Simulation summary

## monoclinic Fe6AlGa2B6 (space group C2/m, #12)
r2SCAN results
average bond length from Al to its 2 closest atoms: 2.244 Å
average bond length from Ga to its 2 closest atoms: 2.257 Å